Computed values

* orthorhombic Cd₂ZnO₃ [#71]: PBE average volume per atom 13 Å3/atom
* Y₂Te₂Se, two-dimensional (2D) nanosheet: PBEsol electron affinity 5.0 eV
* WO2 [P21/c], on the lattice of TiO2: PBE density of states N(E) averaged over approximately E_F ± 0.4 eV 0.884 states/eV per atom
* 1T-PtSe2 [P-3m1]: r²SCAN+D3(BJ) (remark: without LO-TO splitting) maximum zone-center phonon frequency (no LO-TO splitting) 228 cm⁻¹
* orthorhombic FeMnF₄ [#65]: PBE average volume per atom 13 Å3/atom
* trigonal Ge₂SbGaS₅ [#156]: rev-vdW-DF2 (remark: doubtful: the gap is so narrow that the bands may be inverted) m_e* 0.27 m0
* NiCoO2 [R-3m], on the lattice of PtCoO2: PBEsol average v_F 1.547 10⁵ m/s, max. atomic spin moment m_s 0.520 μB
* Cs4AgF5 [C2/m]: PBE mass density 4.113 g/cm³, mean nearest-neighbor separation 2.581 angstrom, unit cell dimension a 15.13 angstrom, unit cell dimension b 4.433 angstrom, unit-cell parameter c 10.55 angstrom, conventional unit cell angle β 123.0 deg
* rhombohedral TiNbCSi [#160]: SevenNet-l3i5 (machine-learned potential) C44 79.34 GPa, Poisson's ratio ν_H in the Hill approximation 0.309, aggregate compressional wave velocity V_P 6.695 km/s, shear sound speed (polycrystalline) 3.521 km/s, Θ_D (elastic) 491.9 K
* monoclinic WReSnSe₆ [#8], biaxial ε_∥ = -1%, (001) plane: PBE+D3(BJ) density of states N(E) averaged over approximately E_F ± 0.2 eV 0.343 states/eV per atom, ΔE vs. the undeformed cell 1.743 meV/atom, average in-plane stress (tensile positive) -1.263 GPa
* WVO4 [Cmmm]: MACE-MPA-0 (machine-learned potential) (remark: doubtful: it relaxed to a cell whose proportions differ from the given one's by over 8%) frequency of the lowest Γ-point optical mode (negative values denote imaginary frequencies) 134.5 cm⁻¹
* gamma-TiAl [P4/mmm]: PET-MAD-S 1.6 (machine-learned potential) VRH shear modulus G 71.11 GPa, E_VRH 176.5 GPa, C11 217.3 GPa, C12 36.30 GPa, C13 88.05 GPa, C33 163.7 GPa; vs measured: TiAl (γ, P4/mmm): shear modulus 70.1 GPa, Young's modulus 175 GPa
* tetragonal ordered PbZr₀.₅Ti₀.₅O₃ [#123], at a pressure of 9 GPa: PBE unit cell dimension a 4.032 angstrom, unit-cell parameter c 7.983 angstrom, mass density 8.309 g/cm³, mean nearest-neighbor separation 2.131 angstrom
* trigonal ordered HfS₀.₅Se₀.₇₅Te₀.₇₅ [#156], +1% uniaxial strain parallel to [11̄00]: PBE+D3(BJ) unit cell dimension a 3.770 angstrom, unit-cell parameter c 24.90 angstrom, mass density 7.618 g/cm³, mean nearest-neighbor separation 2.673 angstrom, shortest Hf nearest-neighbour distance 2.528 angstrom, maximum first-shell bond length around hafnium 2.881 angstrom
* rhombohedral Mn₂PF [#166]: PBEsol (remark: not the ground state) formation enthalpy -0.6 eV/atom
* rhombohedral ordered W₀.₅Mo₀.₅Zn₆ [#166], biaxial ε_∥ = -4.5%, (0001) plane: PBE relative change in the (0001) interplanar spacing 2.402 %
* orthorhombic Fe₂PtNi [#47]: EAM (force field) average volume per atom 12 Å3/atom
* monoclinic Zr₂TiSnTe₈ [#10]: r²SCAN density of states N(E) averaged over approximately E_F ± 0.4 eV 0.371 states/eV per atom
* tetragonal ordered Ta₀.₅Nb₀.₅C [#123], cell parameters taken from TaNbN₂: PBEsol density of states N(E) averaged over approximately E_F ± 0.2 eV 0.315 states/eV per atom
* trigonal MgMnTe₂ [#156], cell parameters taken from MgZnTe₂: rSCAN max. atomic spin moment m_s 4.384 μB
* orthorhombic ordered NbAs₀.₂₅P₀.₇₅ [#25], +1.5% uniaxial strain parallel to [010]: PBEsol maximum first-shell bond length around phosphorus 2.546 angstrom, mean ε_trans -0.495 %
* Ba2PbHf3O9 [P4/mmm], +0.75% biaxial strain in the (110) plane: PBE average volume per atom 15 Å3/atom
* rock salt calcium sulfide [#225]: AM05 mean electronic dielectric constant ε_∞ 5.141, long-wavelength refractive index n_∞ averaged over polarisation directions 2.267, n_e − n_o 0.000
* orthorhombic Fe₃Cu [#65]: PBEsol density of states N(E) averaged over approximately E_F ± 0.2 eV 1.095 states/eV per atom, spin polarization near the Fermi level -9.69 %, max. atomic spin moment m_s 2.273 μB